First-principles data

Zr-substitutional Co in freestanding ML 1T-ZrSe₂
functional: r²SCAN+rVV10
remark: depends on the cell's size; a carrier spreads over the cell; a lower bound, as the guest's own compounds aren't counted; not checked against measurements
formation energy when neutral (Zr-rich, with Co from hcp Co): 5.15 eV
formation energy when neutral (Se-rich, with Co from hcp Co): 0.66 eV

single Nb atom on free-standing monolayer 1H-MoSe₂ with one Se of the top layer substituted by O
functional: RPBE on r²SCAN+rVV10 geometries
remark: not checked against measurements; the highest hop lies on one face, not in the crossing; assumes that the spin changes freely; at its deepest site the atom has taken the place of one Mo, which it pushed off; a lower state that displaces an atom of the sheet isn't counted
barrier to pass through the sheet from its deepest site: 1.72 eV

the reaction Mo(C6H6)2* → Mo(cyclo[CCHCHCHCHCH])(C6H6)* + H* on Si-terminated tetragonal MoSi2(112) precovered with 4.8 CH3 per nm², 1.65 nm² cell
functional: RPBE//rev-vdW-DF2
remark: the barrier may be too high, as the path starts above the reactants' lowest state; the barrier may be too low, as DFT didn't follow the whole path; DFT didn't follow the whole path
energy of the transition state relative to the gas-phase reactant: 2.70 eV

H-saturated Ge(100)-2×1 (two H per dimer, one on each Ge), band of the N-C stretch of CH2 bonded to C and N (mixed with the rock of CH3 bonded to N; the higher in wavenumber of 2 such; one mode per cell) at the reacting site after the step Ge-H* + Hf(NEtMe)4 → Ge-Hf(NEtMe)3* + HNEtMe, A_cell = 1.3 nm²
functional: DFT (PBEsol)
remark: not checked against measurements; the product may have lower forms
infrared intensity (per cell, field normal to the surface): 17 km/mol

non-crystalline Ga-Zn oxide of metal composition Ga:Zn = 1:5, Zn atom (neighbours O at 1.92, 1.97, 1.99 and 2.04 Å; nearest metal Ga at 2.87 Å; 5.03 Å from the defect) at an O vacancy holding one H (charge 0; as H on metal; the missing O was bonded to 1 Ga and 2 Zn; nearest metals Ga at 1.8 Å, Zn at 1.9 Å, Zn at 1.9 Å, Zn at 3.2 Å and Zn at 3.3 Å)
functional: DFT (r2SCAN)
remark: a learned potential made the glass; it may ionize in a larger cell; this form is never the stable one in HSE06
net s spin on the atom (in its PAW sphere): 0.004 electrons
net p spin on the atom (in its PAW sphere): 0.002 electrons
net d spin on the atom (in its PAW sphere): 0.002 electrons

2H-WS₂ (P63/mmc) with a substitutional Ti_W density of 7.7×10²⁰ cm⁻³ (4.17% of the W sublattice), bulk layered material, ordered neutral dopants, lattice constants fixed at pristine r2SCAN+rVV10 values, SOC neglected
functional: r²SCAN on r²SCAN+rVV10 geometries
remark: not checked against measurements; its carriers just fill a band of the ordered array, and might be free in a random alloy
shift of the valence band edge on doping (aligned at the host's cores): 0.158 eV
spectral weight kept by the valence band edge: 89 %
share of the valence band edge on Ti: 5.6 %
shift of the conduction band edge on doping (aligned at the host's cores): 0.059 eV
spectral weight kept by the conduction band edge: 96 %
share of the conduction band edge on Ti: 0.9 %

amorphous Al2SiO5, reaction Si-O + H2 → Si-H + H-O of one molecule with one Si-O bond, at one 1.61 Å bond picked for a low product, with the attacked Si bonded to 4 O, and the leaving O to 1 Si and 1 Al at an angle of 113° to the bond
functional: r²SCAN+rVV10
remark: not checked against measurements; a learned potential made the glass; other bonds change too; the search is unsure in glasses with a metal
energy of the molecule beside the bond before it reacts (relative to the free gas and the empty glass): -0.18 eV

MoO2Cl2 adsorbed on diamond(111), with one H on each top C atom, coverage 1.14 per nm², intact
functional: RPBE-D3//r²SCAN+rVV10
remark: not checked against measurements; the gap nearly closes, so it's sensitive to the cell and method
adsorption energy (negative if bound): -0.43 eV

alpha-gallium nitride, As-on-N substitution neighboring an As-on-N substitution, charge +1, spin 1/2, about Cs symmetry, nucleus: N with 4 Ga at 1.92 to 1.96 Å, 3.32 Å from the atom with the most spin, mean of 2 alike
functional: r²SCAN on HSE06 geometries
remark: in a test radical the isotropic part was over 25% off the all-electron value
isotropic ¹⁴N hyperfine coupling a: 12.1 MHz
axial ¹⁴N hyperfine coupling b (A∥ = a + 2b): 3.17 MHz

clean β-Ga₂O₃(010) slab, band of the symmetric Si-C stretch of CH3 bonded to Si (one mode per cell) at the reacting site after the step SiMe3(NMe2) → SiMe3* + NMe2*, A_cell = 1.4 nm²
functional: r²SCAN+rVV10
remark: not checked against measurements; the product may have lower forms
infrared intensity (per cell, field normal to the surface): 0.9 km/mol

HCl-modified α-MoO₃(010) (3.1 molecules/nm² adsorbed on the bare surface), A = 1.29 nm² per surface cell
functional: r²SCAN+rVV10
remark: a rebuilt layer, which a real surface needn't reach; from a provisional projection; the slab may be too thin
mean ICOHP of the intact back bonds to Mo before the modification (surface O bonded to 1 H of the added atoms): -5.21 eV
mean ICOHP of the intact back bonds to Mo after the modification (surface O bonded to 1 H of the added atoms): -5.57 eV

HfSiO4 (space group I41/amd), Si on Hf's site next to Si on Hf's site, charge -1, spin 1/2, about C1 symmetry, nucleus: O with 2 Si at 1.64 to 2.07 Å and 1 Hf at 2.18 Å, 2.07 Å from the atom with the most spin
functional: r²SCAN on HSE06 geometries
remark: this charge is never the stable one; in a test radical the isotropic part was over 25% off the all-electron value
isotropic ¹⁷O hyperfine coupling a: -56.7 MHz
axial ¹⁷O hyperfine coupling b (A∥ = a + 2b): -10.6 MHz

free-standing (1̄11) slab of monoclinic (P21/c) Hf₀.₅Zr₀.₅O₂ with 6 cation layers, Hf and Zr in alternate planes, with 2 H2O taken up on each face, doped with 2 Y for Hf and 1 O vacancy per 44 Å² cell, dopants in the outermost cation layer at the face with the higher vacuum level before doping
functional: r²SCAN+rVV10
remark: this method missed its lab check
segregation energy from the film's middle (negative if favorable): -0.928 eV per Y

subsurface interstitial S under the Ti(0001) surface, 1.9 S atoms/nm², most stable site 2.15 to 4.3 Å deep
functional: BEEF-vdW on rescaled rev-vdW-DF2 geometries
remark: the same calculation in rev-vdW-DF2 missed its lab check on pure metals; magnetic, but relaxed without spin
absorption energy (S taken from gaseous H2S minus H2, negative if exothermic): -1.97 eV
energy relative to S on the surface: 1.35 eV

initially bare α-quartz SiO2(0001), closed by siloxane bridges, after replacing 0.7 O per nm² by S, A = 1.44 nm² per surface cell
functional: r²SCAN+rVV10
remark: from a provisional projection
mean S-Si ICOHP (added S bonded to 2 Si): -7.64 eV
mean S-Si bond order ICOBI (added S bonded to 2 Si): 0.94

Nb2N (space group P-31m), O migration by the interstitial mechanism
functional: RPBE on rescaled r²SCAN geometries
remark: not checked against measurements
migration barrier for diffusion within the (001) plane (without zero-point energy): 1.57 eV
migration barrier for diffusion within the (001) plane (with zero-point energy from r2SCAN): 1.55 eV

polar orthorhombic (Pca21) Hf0.5Zr0.5O2 with N on 3.12% of the anion sites and F on 3.12% of the anion sites, stress-free, one quasi-random Hf16Zr16O60N2F2 cell
functional: r²SCAN+rVV10
density: 8.236 g/cm³
effective polar phonon frequency: 312 cm-1

copper dialuminide (CuAl₂) (space group I4/mcm), Y-on-Cu substitution, chemical potentials bounded by the elemental phases or spontaneous vacancy formation, competing compounds not considered
functional: RPBE on r²SCAN geometries
remark: not checked against measurements
solution energy (Cu-rich, Y from bulk Y): 2.01 eV
solution energy (Al-rich, Y from bulk Y): 1.55 eV

bare Si0.5Ge0.5(100), with buckled dimers (p(2×2)), F atom (bonded to Si of the surface) of reacted WF6 (split into F5W (on Ge and Si) and F (on Si)), coverage 0.82 per nm²
functional: r²SCAN on r²SCAN+rVV10 geometries
remark: one random arrangement of the alloy; other products may be lower; less sure, as electrons probably drifted into a level that the hole pulls down
Bader charge of F (with the core hole, counting its charge): -0.05 e
adsorbate's gain of Bader electrons with the core hole (which overstates the charge transfer): 0.13

non-crystalline In-Ga oxide of metal composition In:Ga = 3:1, O atom (bonded to 4 In at 2.14 to 2.27 Å), defect-free, melt-quenched sample 6
functional: HSE06 on r²SCAN geometries
remark: such values missed their lab check; a learned potential made the glass
quadrupole coupling C_Q of ¹⁷O: -2.07 MHz

a-InGaZnO (In:Ga:Zn = 1:3:2), O atom (neighbours Ga at 1.82 Å (which has 4 O), Zn at 2.04 Å (4 O), In at 2.07 Å (5 O)), undefected host, quenched structure no. 7, broadening width 1 eV, energies corrected to reproduce the experimental peak in ZnO
functional: r²SCAN with a full core hole
remark: not checked against measurements; a learned potential made the glass
peak cross-section of the O K-edge absorption (1st of 4 peaks): 0.81 Mb
peak cross-section of the O K-edge absorption (2nd of 4 peaks): 0.82 Mb
peak cross-section of the O K-edge absorption (3rd of 4 peaks): 0.75 Mb
peak cross-section of the O K-edge absorption (4th of 4 peaks): 0.42 Mb

non-crystalline In-Ga oxide of metal composition In:Ga = 1:1, O atom (bonded to 2 In and 2 Ga; 3.53 Å from the defect) at an O vacancy holding one H (charge +1; as H on metal; the missing O was bonded to 2 In and 2 Ga; nearest metals Ga at 2.1 Å, In at 2.2 Å, Ga at 2.4 Å, In at 2.9 Å and In at 3.4 Å)
functional: HSE06 on r²SCAN geometries
remark: such values missed their lab check; a learned potential made the glass; the structure isn't a minimum in HSE06
quadrupole coupling C_Q of ¹⁷O: -3.42 MHz

alpha-Al2O3 (space group R-3c), Y on Al's site next to a vacancy of Al, charge 0, spin 1/2, about C1 symmetry, nucleus: Al with 6 O at 1.83 to 1.98 Å, 1.98 Å from the atom with the most spin
functional: DD-PBE0 on HSE06 geometries
remark: a lower, rearranged state exists; the isotropic part lacks core polarization
isotropic ²⁷Al hyperfine coupling a: -12.3 MHz
axial ²⁷Al hyperfine coupling b (A∥ = a + 2b): 1.06 MHz

F-43m ZnSe host with chlorine incorporated at 3.12% of the selenium lattice positions (6.9×10²⁰ cm⁻³), periodic charge-neutral doping, pristine r2SCAN lattice constants
functional: DFT (r2SCAN)
remark: not checked against measurements; rough, as the carriers share unlike valleys
mean linear lattice strain if the cell were freed: 0.304 %
linear lattice strain per dopant density: 4.43 Å³
calculated change in the band gap from the dopants' lattice strain alone: -0.039 eV